First-principles data

With r²SCAN+SOC, we obtain for NbMoSi2 in Imm2, no. 44 a computed band gap of 0.00 eV.